Simulation summary

ordered InP0.5As0.5 (Cm, no. 8), Mg_In defect (site 1 of 8), 1 in 16 by hybrid DFT (HSE06) -> computed largest energy gap near the Fermi level 0.824 eV, computed highest occupied to lowest unoccupied eigenvalue gap 0.000 eV